Q: What does HSE06 on r2SCAN geometries give for Zn2SnO4 (P4122) with Si on 25% of the Sn sites (3.1×10²¹ cm⁻³) (periodic array of neutral dopants, at the undoped r2SCAN lattice, no spin-orbit coupling) (remark: not checked against measurements)?
A: The ΔE on doping of the lowest split VBM level is 0.024 eV, the spectral weight carried by the lowest component of the split valence band maximum is 33 %, the dopant-induced energy shift of the second-lowest-lying state split from the valence-band edge is 0.102 eV, the second-lowest-sublevel spectral weight of the split valence band edge Ev is 39 %, the shift upon doping of the third-lowest split VB-edge level is 0.332 eV and the SW of the third-lowest valence-band-edge sublevel is 18 %.

Task: estimate the rev-vdW-DF2 with spin-orbit coupling result for a parallel bilayer of GaSe-type AlS on GaS in AbbA CaaC stacking (site letters run upward, cations lowercase and anions uppercase, layers constrained to equal in-plane lattice constants) (remark: not checked against measurements).
Answer: valence band edge Ev relative to the upper vacuum level (at fractional position 0.20 along the line from Γ to K) -6.157 eV, layer-resolved VBM weight (layer 1, numbered bottom to top) 56 %, layer-resolved VBM weight (layer 2, numbered bottom to top) 44 %, E_CBM at M w.r.t. the vacuum above the top surface -4.328 eV, fraction of the CBM state localized on layer 1 from the bottom 14 % and fraction of the CBM state localized on layer 2 from the bottom 86 %

Q: What does r2SCAN on r2SCAN+rVV10 geometries give for the reaction Hf-O + NH3 → Hf-NH2 + H-O of one molecule with one Hf-O bond in amorphous HfAl2O5 (at one 1.95 Å bond picked for a low transition state, with the attacked Hf bonded to 6 O, and the leaving O to 1 Al and 1 Hf at an angle of 161° to the bond) (remark: the same calculation in r2SCAN+rVV10 missed its lab check on reaction energies; a learned potential made the glass; other bonds change too; the search is unsure in glasses with a metal; the attacked bond doesn't fully break; includes a lasting rearrangement of the glass)?
A: The energy of the product minus that of the free molecule plus the empty glass is 0.52 eV.

Q: What does r2SCAN on HSE06 geometries give for Mn on Ga's site in zinc-blende GaP [F-43m] (charge 0, spin 2, about C3v symmetry, nucleus: Mn with 4 P at 2.40 to 2.42 Å, part of the defect and with the most spin)?
A: The spin density integrated over the atom's Voronoi cell is 4.229 electrons.

Q: What does DFT-HSE06 give for an N atom (bonded to 1 Si at 1.78 Å, 1 Al at 1.92 Å and 2 Ga at 1.99 to 2.07 Å; 0.0 Å from the defect's centre; 0.6 Å into the Al0.25Ga0.75N from the interface at the N face (000-1) of Al0.25Ga0.75N) at an N dangling bond (backed by two Ga and one Al) (charge +1; 0.6 Å into the Al0.25Ga0.75N from the interface at the N face (000-1) of Al0.25Ga0.75N) in a stack of Al0.25Ga0.75N/Si3N4 heterostructure formed on the polar surfaces of Al0.25Ga0.75N (remark: one small model of the interface; the defect has rebonded away from its first site)?
A: The ground-state intrinsic atomic orbital (IAO) charge on the nitrogen atom is -0.95 e.

Q: What does BEEF-vdW on rescaled rev-vdW-DF2 geometries give for inward diffusive transport of fluorine at the stepped (211)-oriented Rh surface (5.6 fluorine adatoms per square nanometer (4 per cell), all left on the surface but the most weakly bound, which moves from its best surface site to its best buried site no deeper than 2.15 Å) (remark: not checked against measurements; the saddle leads to a state with a displaced host atom)?
A: The overall activation barrier Ea (not ZPE-corrected) is 4.14 eV.

Task: estimate the DFT-HSE06 result for C interstitial near the nitrided SiO2/4H-SiC interface on the polar faces (5.6 Å into the amorphous SiO2 from interface 2, the C face, (000-1), of 4H-SiC against nitrided SiO2, bonded to 2 O + 1 Si at charge +2, bonded to 1 O + 2 Si at charge -2) (remark: one site in one model; includes a wider rearrangement of the stack; its rebonding leaves an atom further out short of a bond; involves a charge that breaks a bond of the interface's own; the defect moves or rebonds away from this site; not converged with the cell's size; this method missed its lab check).
Answer: (-1/-2) charge transition level above the VBM of amorphous SiO2 5.19 eV and depth of the (-1/-2) defect level below the conduction band edge of amorphous SiO2 2.28 eV

Task: estimate the DFT-r2SCAN result for diffusion of the Al self-interstitial along the coincidence interface of Al3Sc(111) with N-terminated wurtzite AlN(000-1) (coincidence-site match of 4:13 surface cells, θ = 13.9°, AlN strain 3.2%, 3.2%) (remark: this method missed its lab check; an idealized interface).
Answer: migration energy along [10-1] 1.48 eV, migration energy along [-12-1] 1.48 eV, lowest activation energy for migration along the boundary minus that in the bulk 1.41 eV and migration barrier in the easiest direction minus the bulk's, plus the segregation energy -1.46 eV

Q: What does LAK on r2SCAN+rVV10 geometries give for 2H-MoS2 (P63/mmc) with Re on 3.12% of the Mo sites (5.8×10²⁰ cm⁻³) (bulk layered crystal, periodic array of neutral dopants, at the undoped r2SCAN+rVV10 lattice, no spin-orbit coupling) (remark: not checked against measurements)?
A: The shift of the valence band maximum on doping, referenced to the host atomic cores is -0.027 eV, the spectral weight retained by the valence band edge is 99 %, the projection of the VBM state onto Re is 1.7 %, the valence band edge spin splitting (minority minus majority) is 0.035 eV, the ΔE_CBM (doped minus undoped, host cores aligned) is -0.031 eV and the retained spectral weight at the conduction band minimum (CBM) is 93 %.

Task: estimate the DFT-PBEsol result for in-plane Ta diffusion at the Ir(111)/TiN(111) coincidence interface (Ti-terminated TiN) (coincidence-site match of 16:13 surface cells, θ = 13.9°, TiN strain 0.8%, 0.8%) (remark: the same calculation in r2SCAN missed its lab check; an idealized interface; metastable, as the host can rebuild around the defect).
Answer: E_seg relative to the most stable bulk Ir site (negative = bound) 0.14 eV

Task: estimate the ωB97X-D3(BJ) result for the gas-phase reaction of NiCl2 with CH3OH giving the oxidative-addition product NiH(CH3O)Cl2 (remark: a species has a lower, rearranged form; a species is a high-lying triplet, not what would really form).
Answer: Hirshfeld charge on Ni in the product 0.23 e

Task: estimate the DFT-r2SCAN result for Va_Ag-mediated Ga_Ag diffusion in 3C-metallic silver (path: the lowest for long-range travel) (remark: the same calculation in PBEsol missed its lab check).
Answer: migration volume (positive if pressure raises the barrier) 2.5 Å3, lowest slope of migration energy vs. tensile biaxial strain in the (111) plane among hop orientations -22 meV/%, strain derivative of the migration barrier for biaxial strain in the (111) plane (tensile positive), maximum over orientations -3 meV/%, minimum strain derivative of the migration barrier over orientations, uniaxial stress along [100] (tensile strain positive) -43 meV/% and largest (most positive) strain coefficient of the migration energy among orientations, under uniaxial tension along [100] 18 meV/%

Task: estimate the harmonic transition-state theory on rev-vdW-DF2 result for CH3CHNCH3* → CH3CNCH3* + H* on η2-CuAl(001) (Al/Cu-terminated, axis convention b < c < a) (remark: this method missed its lab check on barriers).
Answer: log10(k1/s⁻¹), forward step, T = 200 °C 9.4, log10(k1/s⁻¹), forward step, T = 300 °C 10.1, log10(k1/s⁻¹), forward step, T = 400 °C 10.6, base-10 logarithm of the per-site reverse rate constant in s⁻¹ at 300 °C and unit coverages 9.3 and log10 of the reactive uptake coefficient per gas-surface collision at T = 300 °C 0.0

Task: estimate the RPBE on r2SCAN geometries result for Ti diffusing by the vacancy mechanism in AlSc [Pm-3m] (occupying the Sc lattice site, associated with a missing Sc atom) (remark: the same calculation in r2SCAN missed its lab check; the whole cell distorts, so it may depend on the cell's size).
Answer: extrinsic diffusion activation energy (fixed vacancy concentration) 1.40 eV

Task: estimate the r2SCAN on r2SCAN+rVV10 geometries result for an N atom (bonded to 2 C and Zr, and to Hf of the surface; N-C 1.46 to 1.47 Å, N-Zr 2.30 Å, N-surface Hf 2.30 Å) of intact adsorbed ZrCp(NMe2)3 on HfO2(-111) (monoclinic, clean surface) (surface concentration Γ = 0.76 nm⁻²).
Answer: ground-state QTAIM charge of N -1.30 e, QTAIM charge of N in the presence of the core hole, including the hole's charge -1.21 e and screening electrons gained by the adsorbate with the core hole (Bader count, which overstates charge transfer) 0.20

Q: What does DFT-HSE06 give for a Ge vacancy near the interface of SiO2 on relaxed Si0.25Ge0.75(001) (2.1 Å into the Si0.25Ge0.75 from interface 2, at a site bonded to 2 Ge + 2 Si) (remark: one site in one model; one charge is only metastable; not converged with the cell's size; this method missed its lab check)?
A: The vertical CTL from q = +1 to q = 0 with respect to the Si0.25Ge0.75 VBM is 0.08 eV, the reorganisation energy released in charge state 0 after vertical charge transition from +1 is 0.35 eV, the vertical CTL from q = 0 to q = +1 with respect to the Si0.25Ge0.75 VBM is -0.46 eV, the reorganisation energy released in charge state +1 after vertical charge transition from 0 is 0.19 eV and the ΔQ between the relaxed geometries of charge states +1 and 0 is 3.8 amu^½ Å.

Q: What does DFT-HSE06 give for H_i in a-In-Sn-Zn-O (In:Sn:Zn = 3:1:2) (3-site average, local environment 1 In + 1 Zn) (remark: a learned potential made the glass; not checked against measurements; in r2SCAN it would probably ionise first at some sites; a larger cell would probably lower r2SCAN's barrier at some sites)?
A: The ΔE‡ of the lowest-barrier H hop among metals, defect charge -1 is 0.99 eV.

Q: What does r2SCAN+rVV10 give for an anatase TiO2 supercell of 16 formula units with 2 In and 1 W substituting for Ti (lowest-energy config. found, stress σ = 0, s.g. C2) (remark: not checked against measurements)?
A: The average Ti–ligand bond length is 1.948 angstrom, the effective CN of Ti atoms is 5.8, the average In–ligand bond length is 2.104 angstrom, the effective CN of In atoms is 5.9, the average W–ligand bond length is 1.896 angstrom and the effective CN of W atoms is 5.7.

Task: estimate the r2SCAN with half a core hole result for an O atom (neighbours Ga at 1.83 Å (which has 4 O), Zn at 1.94 Å (4 O), Zn at 1.99 Å (4 O)) in amorphous GaZnO_x (Ga/Zn = 1/1) (defect-free, melt-quenched sample 7, broadened by 1 eV, energy scale aligned to the experimental peak of ZnO) (remark: not checked against measurements; a learned potential made the glass).
Answer: σ_peak (O K-edge absorption, 1st of 3 peaks) 1.12 Mb, peak absorption cross section at the oxygen K edge (2nd peak out of 3) 1.16 Mb and O K-edge absorption cross section at the 3rd of 3 peaks 0.65 Mb

Task: estimate the DFT-r2SCAN result for a freestanding NW (wire axis ∥ [100], D = 1.58 nm) of Al3Ti (titanium trialuminide) [I4/mmm] (D0₂₂ structure, 48 atoms per repeat, Al36Ti12) (remark: magnetic here, unlike the bulk, perhaps spuriously).
Answer: mean change in bond length after relaxation, relative to the as-cut structure -0.8 % and max. NW cross-sectional width (nucleus to nucleus) 14.7 angstrom

Task: estimate the harmonic transition-state theory on rev-vdW-DF2 result for the reaction Ir(CH2CHCHCH2)(Cp)* → Ir(cyclo[CCHCHCHCH])(CH2CHCHCH2)* + H* on Ir(111) (remark: this method missed its lab check on barriers; an adsorbate's ring lies on the surface, and has nearly left its metal).
Answer: base-10 logarithm of the per-site reverse rate constant in s⁻¹ at 300 °C and unit coverages -16.6

Q: What does HISS give for V_Al near the Al2O3/Al0.25Ga0.75N(0001) interface (3.4 Å inside Al0.25Ga0.75N from its Ga-polar (0001) interface with Al2O3 (interface 1), bonded to 4 N) (remark: one site in one model; the defect moves or rebonds away from this site; a broken-symmetry spin state; the same calculation in HSE06 missed its lab check)?
A: The U_eff = E(q+1) + E(q−1) − 2E(q) at q = +2 is -0.72 eV and the U_eff = E(q+1) + E(q−1) − 2E(q) at q = +1 is 0.98 eV.

Task: estimate the ωB97M-V//ωB97X-D3(BJ) result for the gas-phase conversion of SiH2I2 to SiH2IOCH(CH3)2 via protonolysis by CH3CH(CH3)OH with release of HI.
Answer: quantum tunnelling correction factor at 100 °C from the Eckart model for the highest transition state 1, quantum tunnelling correction factor at 200 °C from the Eckart model for the highest transition state 1, quantum tunnelling correction factor at 300 °C from the Eckart model for the highest transition state 1 and quantum tunnelling correction factor at 400 °C from the Eckart model for the highest transition state 1

Q: What does r2SCAN on HSE06 geometries give for a Hf-for-La substitution complexed with a Sr-for-La substitution (HfLa–SrLa) in hexagonal lanthanum(III) oxide (charge +1, spin 1/2, about C1 symmetry, nucleus: O with 1 O at 2.42 Å and 5 La at 2.66 to 2.81 Å, with the most spin) (remark: a lower, rearranged state exists)?
A: The oxygen-17 quadrupole coupling constant (QCC) is -11.7 MHz and the spin density integrated over the atom's Voronoi cell is 0.684 electrons.

Task: estimate the LAK on r2SCAN geometries result for β-Ga2O3:Ta (C2/m) with [Ta] = 1.6×10²¹ cm⁻³ (4.17% of the Ga sites) (r2SCAN cell dimensions of the dopant-free crystal, periodic neutral dopants on 6-coordinate sites with O ligands, local point group m, spin-orbit effects excluded) (remark: not checked against measurements).
Answer: impurity potential seen by electrons 1.21 eV from EC at a crystal momentum transfer of 0.67 Å⁻¹ (rms matrix element × V_cell) 19 eV Å³

Q: What does DFT-r2SCAN give for Sn (elemental tin) [I4_1/amd] (β-Sn structure, shear on the (110) plane in the [001] direction, all other stress components relaxed) (remark: past the first instability in r2SCAN)?
A: The length of the most stretched Sn–Sn bond at 10.5% shear strain is 3.083 angstrom, the length of the most stretched Sn–Sn bond at 12.2% shear strain is 3.087 angstrom, the length of the most stretched Sn–Sn bond at 14% shear strain is 3.092 angstrom and the length of the most stretched Sn–Sn bond at 17.5% shear strain is 3.096 angstrom.

Q: What does DFT-r2SCAN give for an In atom (bonded to 4 O; to 5 O without the defect; 2.12 Å from the defect) at an O vacancy (charge 0; the missing O was bonded to 3 In and 1 Zn; nearest metals Zn at 1.5 Å, In at 2.1 Å, In at 2.1 Å, In at 2.6 Å and In at 3.5 Å) in a-In–Ga–Zn–O with cation ratio In:Ga:Zn = 2:1:1 (remark: not checked against measurements; a learned potential made the glass; it may ionize in a larger cell; with the core hole its sign may differ)?
A: The initial-state In 1s core-level binding energy shift relative to the In average in the defect-free film is 0.48 eV and the change in the atom's initial-state In 1s binding energy on introducing the defect is 0.59 eV.

Q: What does r2SCAN+rVV10 give for the reaction Si-O + H2 → Si-H + H-O of one molecule with one Si-O bond in low-density SiO2 glass (after reaction, site: 1.64 Å Si–O bond selected for low product energy, Si coordinated by 4 O, leaving O by 2 Si, angle to the bond 134°) (remark: the glass is a bond-switching model)?
A: The Bader charge on the attacked Si atom is 3.12 e, the Bader charge q(O) of the leaving atom is -1.46 e, the q_Bader(attacking H of the molecule) is -0.64 e and the q_Bader(transferred H) is 0.65 e.

Task: estimate the PBEsol on rescaled r2SCAN geometries result for cleavage through a sheet of Se on N sites in the (10-10) plane of AlN [P63mc] (wurtzite structure, 1.62 Se per nm² or 1 per 4 primitive cells of the plane, neutral cell, cut between atomic planes 1.79 Å apart, with Al and N outermost on both sides) (remark: not checked against measurements).
Answer: change in rigid work of separation per Se atom relative to the pure crystal -3.83 eV, peak cohesive stress in unrelaxed cleavage, approximated by the stress at r2SCAN's peak-stress opening 37.2 GPa and estimated change in peak cohesive stress (σ_max − σ_max,pure)/σ_max,pure at the r2SCAN peak-traction opening -11.6 %

Q: What does DFT-r2SCAN give for an O atom (bonded to 2 In and 2 Ga; to 2 In and 1 Ga without the defect; 3.20 Å from the defect) at an O vacancy (charge 0; the missing O was bonded to 2 In and 1 Ga; nearest metals Ga at 1.6 Å, In at 1.7 Å, In at 2.7 Å, In at 2.9 Å and Ga at 3.4 Å) in amorphous InGaO_x (In/Ga = 1/2) (remark: such values missed their lab check; a learned potential made the glass)?
A: The oxygen-17 quadrupolar coupling C_Q is 2.64 MHz and the ηQ is 0.55.

Q: What does RPBE on r2SCAN geometries give for solute Pt atoms in Nb2N (niobium subnitride) [P-31m] (Δμi ≤ 0 and vacancy E_f ≥ 0 as the only bounds on the rich limits, no limits from other compounds) (remark: not checked against measurements; a lower, disordered structure isn't counted; this route is in doubt)?
A: The equilibrium Ea for interstitial diffusion from the ground-state site, Nb-rich is 4.06 eV and the equilibrium Ea for interstitial diffusion from the ground-state site, N-rich is 5.27 eV.

Task: estimate the rev-vdW-DF2 result for the reaction Ni(CH2CHCH2)(Cp)* → Ni(CH2CHCH2)* + (Cp)* on Al/Ni-terminated NiAl(110) precovered with 4.3 C2H5 per nm² (0.94 nm² cell) (remark: this method missed its lab check on clean surfaces' barriers; the layer rearranges into a higher form than its reference, and a lower one may exist; a lower path, on which other bonds change too, may exist; a lower path may have been missed; only an estimate, as no saddle converged).
Answer: ETS − EIS, with the adsorbed reactant as initial state 2.38 eV and ETS relative to the gas-phase reactant 2.00 eV